Computed values

SbTe3Se2 in Pm
functional: DFT (LDA)
remark: doubtful: the cell and its end members may not have kept one structure
energy of mixing from SbTe5 and SbSe5 in the P2/m structure: -16.41 meV/atom